First-principles data

Task: estimate the DD-r2SCAN + one-dimensional multiphonon theory with HSE06 coupling result for interstitial Ag (Ag_i) in β-silicon nitride (space group P63/m, hexagonal) (net spin 1 μB at charge -2 and 0 μB at charge -3) (remark: one charge is never the lowest (negative U); the repulsion is overstated; such values missed their lab check badly, and real capture can be far faster).
Answer: direct multiphonon electron capture cross-section at room temperature, charge state -2 3.5e-21 cm²

Task: estimate the HISS + one-dimensional multiphonon theory with HSE06 coupling result for interstitial N (N_i) in monoclinic hafnia (net spin 1 μB at charge -2 and 0 μB at charge -3) (remark: one charge is never the lowest (negative U); the same atoms are lower as another defect; the carrier changes its orbital on the way; the host also self-traps holes; from an extrapolated curve; other routes probably dominate; such values missed their lab check badly, and real capture can be far faster).
Answer: hole capture cross-section σ_p at room temperature via direct multiphonon emission, defect charge q = -3 before capture 4.8e-21 cm²

Q: What does HISS + one-dimensional multiphonon theory with HSE06 coupling give for Tc at the Si position (TcSi) in 4H-silicon carbide (on the quasi-cubic site of Si, net spin 2 μB at charge +1 and 1 μB at charge 0) (remark: from an extrapolated curve; other routes probably dominate; depends on where the coupling is taken; such values missed their lab check badly, and real capture can be far faster)?
A: The direct multiphonon electron capture cross-section at room temperature, charge state +1 is 1.3e-23 cm².

Q: What does DD-r2SCAN + one-dimensional multiphonon theory with HSE06 coupling give for a Ga vacancy defect (VGa) in monoclinic gallium(III) oxide (on the Ga site with 4 O neighbours at a mean 1.84 Å, net spin 1 μB at charge 0 and 2 μB at charge -1, in a metastable form at charge 0) (remark: one charge is never the lowest (negative U); may be a broken-symmetry spin state; the host also self-traps holes; from an extrapolated curve; other routes probably dominate; such values missed their lab check badly, and real capture can be far faster)?
A: The hole capture cross-section σ_p at room temperature via direct multiphonon emission, defect charge q = -1 before capture is 4.9e-16 cm².

Task: estimate the HISS + one-dimensional multiphonon theory with HSE06 coupling result for interstitial Ir in wurtzite GaN (space group P63mc) (net spin 0 μB at charge +3 and 1 μB at charge +2, in a metastable form at charge +2) (remark: one charge is never the lowest (negative U); the carrier changes its orbital on the way; from an extrapolated curve; other routes probably dominate; such values missed their lab check badly, and real capture can be far faster).
Answer: direct multiphonon electron capture cross-section at room temperature, charge state +3 2.4e-17 cm²

Task: estimate the HSE06 + one-dimensional multiphonon theory result for a Tc substitutional on Ga in ZnGaInO<sub>4</sub> (space group P2/m, monoclinic) (cation-ordered cell, M = 2 μB at charge +2, M = 3 μB at charge +1) (remark: from an extrapolated curve; other routes probably dominate; such values missed their lab check badly, and real capture can be far faster).
Answer: direct multiphonon electron capture cross-section at room temperature, charge state +2 1.1e-16 cm², direct multiphonon electron capture cross-section at 150 K, charge state +2 1.7e-16 cm², direct multiphonon electron capture cross-section at 450 K, charge state +2 8.6e-17 cm², nonradiative electron capture coefficient at room temperature, direct multiphonon emission, for a center initially in charge state +2 2.6e-09 cm³/s and activation energy of the electron capture cross-section near 300 K, charge state +2 -0.02 eV

Task: estimate the r2SCAN + one-dimensional multiphonon theory with HSE06 coupling result for substitutional Ga complexed with interstitial C (Ga_Si–C_i) in diamond cubic silicon (space group Fd-3m, cubic) (net spin 0 μB at charge +1 and 1 μB at charge 0, in a metastable form at charge +1) (remark: one charge would lose its carrier to a band; such values missed their lab check badly, and real capture can be far faster).
Answer: hole capture cross-section σ_p at room temperature via direct multiphonon emission, defect charge q = 0 before capture 1.2e-20 cm²